1. potassium barium niobium oxide (KBaNbO4) [Cmc21]: DFT-r2SCAN volume 16 Å³/atom
2. In2SeS [C2]: DFT-HSE06 computed band gap 0.8 eV
3. niobium monoxide [Pm-3m]: DFT-r2SCAN magnetic moment 0.0 μB/atom
4. shandite-type Pb2Pd3Se2: DFT-PBEsol logarithmic mean energy of the phonons that couple 7.0 meV, London penetration depth without defects 104 nm, coherence length without defects 123 nm, spread of the superconducting gap over the Fermi surface 47 %, product of λ and the phonons' mean square energy 75 meV²
5. Li5Na3Si2O8 [Cc]: DFT-r2SCAN static dielectric constant 8
6. La2GeI2 [P-3m1]: DFT-r2SCAN electron effective mass 0.36 m_e
7. intermetallic LaAgAl [I41md]: DFT-PBE computed band gap 0.0 eV
8. TiGeO3 [R-3]: DFT-r2SCAN volume 15 Å³/atom
9. thallous fluoride [Pmmn]: r2SCAN+rVV10 formation energy -1.9 eV/atom [measured: TlF (rhomb, Pbcm): formation enthalpy = -325.5 kJ/mol (298 K)]
10. L21 AlZnCu2: DFT-r2SCAN density 7.21 g/cm³, energy above competing phases 12 meV/atom, cohesive energy 3.39 eV/atom, states at Fermi level 0.17 per eV per atom
11. PbMgC2O6 [R-3]: DD-r2SCANH with spin-orbit coupling computed band gap 6.7 eV
12. Cs2Au2P2S6 [C2/m]: r2SCAN+rVV10 magnetic moment 0.0 μB/atom
13. BaOHF [Pmn21]: DFT-r2SCAN density 4.12 g/cm³, energy above competing phases 60 meV/atom, cohesive energy 4.74 eV/atom
14. titanium(IV) oxysulfate [Cmcm]: r2SCAN+D3 magnetic moment 0.0 μB/atom
15. Mg2Ag2In [R3m], wavelength: 300, thickness: 10: DFT-PBEsol yellowness b* -3, chroma C* 3, share of sunlight that a flat surface absorbs 22 %, transmittance of daylight through a film 10 nm thick 14 %, width of the hyperbolic range of photon energy 0.00 eV, contrast of the reflectance between polarisations at 300 nm 2 points
16. RuSi4P4 [P1]: DFT-r2SCAN formation energy -0.4 eV/atom